Simulation summary

[PBEsol] keatite (SiO2) (P43212), Fe substituting for Si (site 1 of 2), 1 in 12: substitution energy = 6.37 eV
[HSE06] intermetallic BaRh₂Zn₂ (I4/mmm, No. 139), La dopant on a Ba site, 1/5 substitution: substitution energy = -1.46 eV
[r2SCAN+SOC] Zr4ZnGa (I422), Al substituting for Ga, 1 in 4: substitution energy = 0.44 eV
[PBEsol] perovskite YGaO3 (Pnma), Cd substituting for Ga, 1 in 8: substitution energy = 4.39 eV
[PET-MAD-S 1.6 (machine-learned potential)] γ-Nb4N3 (I4/mmm), Pb substituting for Nb (5-fold site), 1 in 20: substitution energy = 4.96 eV
[PET-OMAD-S (machine-learned potential)] silver copper aluminum telluride (AgCuAl₂Te₄) (I4̄, No. 82), P dopant on a Te site, 1/16 substitution: substitution energy = 0.24 eV
[LDA] P₂Se (P2₁/m, No. 11), S dopant on a P site (next to 3 P), 1/16 substitution (remark: doubtful: it includes the strain energy of another functional's geometry): substitution energy = 0.55 eV
[HSE06] zinc-blende ZnSe (F-43m), Te substituting for Se, 1 in 16 (remark: doubtful: it includes the strain energy of another functional's geometry): substitution energy = 0.66 eV
[LDA] ScFe2CP (Cmcm), Zr substituting for Sc, 1 in 6 (remark: doubtful: it includes the strain energy of another functional's geometry): substitution energy = 0.01 eV
[SevenNet-l3i5 (machine-learned potential)] titanium niobium carbide (TiNb₄C₄) (I4/m, No. 87), O dopant on a C site, 1/16 substitution: substitution energy = -1.38 eV
[SevenNet-l3i5 (machine-learned potential)] copper oxide (Cu₂O) (Pn3̄m, No. 224), Sb dopant on a Cu site, 1/16 substitution: substitution energy = -0.30 eV
[PET-OMat-S (machine-learned potential)] Zr₃Ti₃Ge₂Si (P31m, No. 157), Bi dopant on a Ge site, 1/12 substitution: substitution energy = 1.43 eV
[PET-OMat-S (machine-learned potential)] intermetallic BaCaZn (P4/nmm, No. 129), Cu dopant on a Zn site, 1/8 substitution: substitution energy = 0.53 eV
[PET-OMAD-S (machine-learned potential)] Ti₁₀Ge₃Si₃ (Amm2, No. 38), Sb dopant on a Si site (site 2 of 2), 1/6 substitution: substitution energy = 0.86 eV
[r2SCAN] intermetallic VPt₁₄Zn (P4/mmm, No. 123), Au dopant on a Pt site (site 1 of 5), 1/28 substitution: substitution energy = 0.00 eV
[PBEsol] intermetallic RuSn₂ (I4/mcm, No. 140), Ca dopant on a Sn site, 1/16 substitution: substitution energy = -0.30 eV
[HSE06] cobalt hafnium zirconium silicide (Co₆Hf₂ZrSi₆) (Fmmm, No. 69), Bi dopant on a Si site (site 2 of 2), 1/18 substitution: substitution energy = 4.22 eV
[PBEsol] hafnium zirconium niobium nitride (Hf₃Zr₃NbN₇) (Cm, No. 8), O dopant on a N site (site 5 of 7), 1/21 substitution: substitution energy = -0.97 eV
[PBEsol] intermetallic Ni₆AuIn₄Bi (P6̄m2, No. 187), Sn dopant on an In site (site 2 of 3), 1/12 substitution: substitution energy = -0.22 eV
[MS1] YCd2BiO6 (R3), Ti substituting for Bi, 1 in 4 (remark: doubtful: it includes the strain energy of another functional's geometry): substitution energy = -5.15 eV
[r2SCAN+D3(BJ)-ATM] Ti3AlC (Cmcm), N substituting for C, 1 in 6: substitution energy = -2.13 eV
[LDA] Ti5In11 (P4mm), Zn substituting for In (site 6 of 7), 1 in 22 (remark: doubtful: it includes the strain energy of another functional's geometry): substitution energy = 0.03 eV
[vdW-DF-C09] intermetallic Sc₃Cu₂Zn₃ (P6̄2m, No. 189), Al dopant on a Zn site, 1/9 substitution (remark: doubtful: it includes the strain energy of another functional's geometry): substitution energy = -0.40 eV
[rMS-RPBEl] indium gallium nitride (InGa₃N₄) (Pmm2, No. 25), C dopant on a N site (next to 2 Ga and 2 In), 1/16 substitution (remark: doubtful: it includes the strain energy of another functional's geometry): substitution energy = 2.70 eV
[r2SCAN] Cd₃Zn₂S₃Te₂ (Cm, No. 8), Al dopant on a Cd site (site 2 of 3), 1/9 substitution (remark: doubtful): substitution energy = 0.69 eV
[rVV10] lithium osmium chloride (Li₂OsCl₆) (R3̄, No. 148), Al dopant on an Os site, 1/4 substitution: substitution energy = -4.53 eV
[HSE06] Ge6Si5C (Pm), As substituting for Si (site 2 of 5), 1 in 10: substitution energy = 0.31 eV
[r2SCAN] intermetallic CaCu₂Zn₉ (P6/mmm, No. 191), In dopant on a Zn site (8-fold site), 1/27 substitution: substitution energy = -0.20 eV
[vdW-DF3-opt2] Ag₃NO₃Se (R3c, No. 161), Au dopant on an Ag site, 1/12 substitution: substitution energy = 0.35 eV
[r2SCAN+D3(BJ)-ATM] GaAl₃PAs₃ (Pmm2, No. 25), Zn dopant on a Ga site, 1/4 substitution (remark: doubtful): substitution energy = 1.03 eV
[HSE06] A15 Nb₃Al, Cr dopant on a Nb site, 1/24 substitution: substitution energy = 0.18 eV
[HSE06+D3(BJ)] KSnFI₂ (P2₁/m, No. 11), Br dopant on an I site (5-fold site), 1/12 substitution (remark: doubtful: it includes the strain energy of another functional's geometry): substitution energy = -0.30 eV